Simulation summary

At the GGA-PBEsol level, GeSc2Te4(100) surface (space group I-4m2) (8.7 Å thick film) shows a surface formation energy of 0.36 J/m^2. At the LDA level, the (010) surface of CaBi2 (space group Cmcm) (8.4 Å film) (remark: doubtful: it includes the strain energy of another functional's geometry) shows a surface formation energy of 0.72 J/m^2. At the GGA-PBE level, V_S (q = 0) in CoC2N2S2 (space group C2/m) (supercell of 28 atoms) shows a net magnetic moment of the simulation cell (spin only) of 4.001 μ_B and a highest spin magnetic moment among all atomic sites of 0.879 μ_B. At the rev-vdW-DF2 level, the (10-10) surface of AuCuSn2 (space group P-3m1) (7.5 Å film) (remark: doubtful: it includes the strain energy of another functional's geometry) shows a surface formation energy of 0.84 J/m^2. According to GGA-PBEsol, HfTa2Nb2C5(010) surface (space group Imm2) (6.7 Å thick film) has an avg. NN distance rNN of 2.164 angstrom, a z_max − z_min of the slab's atomic positions of 4.611 angstrom and a shortest interatomic distance of 2.067 angstrom. According to PBEsol+D3(BJ), Cd2ZnS2Se(100) surface (space group Imm2) (8.1 Å thick film) has an ionization potential of 5.93 eV. At the GGA-PBEsol level, the (010) surface of PdNiGeSi (space group Pmc21) (6.1 Å film) shows a WF of 4.28 eV. According to HSE06@PBE, BaAg2SnS4(001) surface (space group I222) (12.5 Å thick film) has a calculated Eg^dir of 1.870 eV. According to GGA-PBEsol, the (11-20) surface of CdCuSe2 (space group R3m) (4.0 Å film) has a surface formation energy of 0.34 J/m^2. At the GGA-PBEsol level, a (10-10) film of Ta2C (about 8 Å thick) shows a density of states within about 0.2 eV of the Fermi energy of 0.825 states/eV per atom. According to GGA-PBEsol, Ge_Si in tetragonal WSi2 (sublattice concentration 1/18) has a density of states within about 0.4 eV of the Fermi energy of 0.136 states/eV per atom. According to LDA, ordered Hg0.5Zn0.5S(11-20) surface (space group P3m1) (7.9 Å thick film) has an ionization potential of 5.92 eV. According to GGA-PBE, YSc2AlN4 (space group C2/m) has a lattice parameter a of 10.61 angstrom, a b of 3.198 angstrom, a c-axis length of 5.588 angstrom, a ρ of 4.647 g cm⁻³, an avg. NN distance rNN of 2.206 angstrom and a β angle of the conventional unit cell of 99.45 deg. According to r2SCAN+D3(BJ), a (11-20) film of AlCu (~10 Å thick, outermost Al replaced by Sn) has a WF of 4.42 eV. At the rev-vdW-DF2 level, a sheet of Nb3MoS8 (space group Cm) (layer number N = 1) shows an E_form of -1.10 eV per atom. According to GGA-PBE, AlAs(110) surface (8.1 Å thick film) has an electron affinity of 4.19 eV. When AlAs (zincblende, F-43m) is measured, the electron affinity is 3.5 eV (298 K). According to GGA-PBEsol, ordered Ta0.25Nb0.75O2(100) surface (space group Cmmm) (10.4 Å thick film) has a WF of 3.86 eV. According to LDA, Nb_Hf in CdI2-type HfSe2 (sublattice concentration 1/9) (remark: doubtful) has a net magnetic moment of the simulation cell (spin only) of 0.040 μ_B and a highest spin magnetic moment among all atomic sites of 0.016 μ_B. At the PBE+D3(BJ) level, Bi_Sn (site 1 of 2) in ordered Sn0.75Ge0.25Se2 (space group P-3m1) (sublattice concentration 1/9) shows an energy of substitution of 0.84 eV. At the r²SCAN level, a neutral Si vacancy (9-fold site) in WRuSi (space group P31m) (27-atom cell) (remark: doubtful: the average over energy may be far from the value at the Fermi level itself, and can even change the other way) shows a density of states within about 0.4 eV of the Fermi energy of 0.781 states/eV per atom. According to PET-OMat-S (machine-learned potential), SrNiO2(001) surface (space group Cmcm) (3.7 Å thick film) has a surface formation energy of 0.83 J/m^2. According to LDA, Ti_Zr in ZrBr3 (space group P63/mcm) (with 16.7% titanium) (remark: doubtful) has a density of states within about 0.4 eV of the Fermi energy of 0.344 states/eV per atom, a degree of spin polarisation around EF of 24.97 %, a net magnetic moment of the simulation cell (spin only) of 0.828 μ_B and a highest spin magnetic moment among all atomic sites of 0.578 μ_B. According to PET-MAD-S 1.6+D3(BJ) (machine-learned potential), Cs3Rb2Ca2As3 (space group Imm2) has a bulk modulus K of 21 GPa. At the GGA-PBEsol level, PtBiTe(001) surface (space group P213) (13.5 Å thick film) shows a density of states within about 0.2 eV of the Fermi energy of 0.410 states/eV per atom. At the PBE+D3(BJ) level, a neutral In vacancy in β-InSe (space group P63/mmc) (32-atom cell) shows a mean outward displacement of first-shell atoms from the defect site of -0.747 angstrom and a max. displacement of host atoms of 1.349 angstrom. At the GGA-PBE level, a (100) film of Pd2PtCo3O6 (about 13 Å thick (on the ordered crystal's own axes)) shows a WF of 5.13 eV. According to GGA-PBE, V_Zr (q = 0) in monoclinic ZrO2 (space group P21/c) (supercell of 24 atoms) (remark: doubtful: the moment doesn't fit the electron count, so bands are partly filled on this k-mesh) has a net magnetic moment of the simulation cell (spin only) of 2.28 μ_B and a highest spin magnetic moment among all atomic sites of 0.701 μ_B. At the revPBE level, Mg2ZnO3 (space group P-3m1) shows a calculated max. energy gap near EF of 3.303 eV and a calculated HOMO-LUMO gap of 3.303 eV. At the SevenNet-0 (machine-learned potential) level, YInGa2Al4O12 (space group R3) shows an E_form of -2.52 eV per atom. According to GGA-PBEsol, YCuZn2 (space group Fm-3m) (remark: doubtful: the cell and its end members may not have kept one structure) has an alloy formation enthalpy from the Pm-3m parent compounds YZn and CuZn of 2.909 meV atom⁻¹. According to GGA-PBEsol, ordered In0.8Al0.2P(11-20) surface (space group R3m) (4.1 Å thick film) has an ionization potential of 5.56 eV. According to GGA-PBEsol, O_i (q = 0) in ordered Ba0.5Sr0.5TiO3 (space group Cm) (30-site supercell, all Δμ = 0 relative to the elemental phases) has a defect formation energy of 1.57 eV.